Calculated properties

Measurements on ThOBr2 (phase not stated) find a formation enthalpy of -1130 kJ/mol (298 K). ThOBr2 (P63/mmc) was studied in r²SCAN, where its E_form equals -2.85 eV/atom.
Within r²SCAN, Cd1 Pb1 Tl1 Y1 (Pmmm, No. 47) is found to have an E_form of -0.37 eV/atom.
Within r2SCAN+rVV10, Hg2 Se4 Tl2 Zn1 (C2/c, No. 15) is found to have a crystallographic density Dx of 8.26 g cm⁻³, an energy relative to competing phases of 1 meV per atom and a cohesive energy Ec of 2.53 eV/atom.
Measurements on NaIO4 (I41/a) find a density of 4.174 g/cm³ (scheelite type, single crystal, X-ray density, X-ray diffraction). Within rev-vdW-DF2, scheelite-type NaIO4 is found to have a crystallographic density Dx of 4.20 g cm⁻³ and an energy relative to competing phases of 129 meV per atom.
Within PBEsol, B3 Fe2 (P6_3/mmc, No. 194) (compare: mixture) is found to have a PBEsol equilibrium volume of 7.66 Å³ per atom and an energy of formation ΔEf (GGA-PBEsol) of -0.310 eV/atom.
orthorhombic SrCuO2 was studied in rev-vdW-DF2, where its volume per atom equals 14.3 Å³ per atom.
Within PBEsol, Nb1 O6 Rb2 V1 (P2_1/m, No. 11) is found to have an E_form of -2.45 eV/atom.
Within r²SCAN, O4 Sn3 (Pccn, No. 56) is found to have a volume per atom of 17.7 Å³ per atom.
Within r²SCAN, Cl6 Ge1 Rb2 (P6_3mc, No. 186) is found to have a theoretical electronic band gap of 2.69 eV.
Ge1 O3 Sn1 (R-3, No. 148) was studied in r2SCAN+rVV10, where its crystallographic density Dx equals 5.43 g cm⁻³, its energy relative to competing phases equals 20 meV per atom and its cohesive energy Ec equals 4.90 eV/atom.
Within LDA, Cl6 Cr1 Cs2 Li1 (Fm-3m, No. 225) is found to have an inverse absorption coefficient α⁻¹ at 30.4 nm from time-dependent density functional theory of 144.8 nm, an inverse absorption coefficient α⁻¹ at 58.4 nm from time-dependent density functional theory of 8.9 nm, a reflectance at a wavelength of 30.4 nm from time-dependent density functional theory of 0.40 %, a reflectance at a wavelength of 58.4 nm from time-dependent density functional theory of 14.6 % and an optical penetration depth at 30.4 nm divided by that at 58.4 nm of 16.3.
H4 Lu4 N1 (P-3m1, No. 164) was studied in r2SCAN+rVV10, where its crystallographic density Dx equals 10.26 g cm⁻³, its energy relative to competing phases equals 34 meV per atom, its cohesive energy Ec equals 4.58 eV/atom and its N(EF) equals 0.15 per eV per atom.
Br3 Cl3 Li4 Na2 (Cm, No. 8) was studied in r²SCAN, where its energy relative to competing phases equals 39 meV per atom.
N4 Nd3 Pa1 (Pm-3m, No. 221) was studied in r2SCAN+rVV10, where its E_form equals -1.68 eV/atom.
Within rev-vdW-DF2, Ba1 Bi1 Po2 Te1 (P2_1/m, No. 11) is found to have an E_form of -0.79 eV/atom.
Ca1 La1 Ru4 Si4 (P4/mmm, No. 123) was studied in r²SCAN, where its net magnetization equals 0.00 μ_B/atom.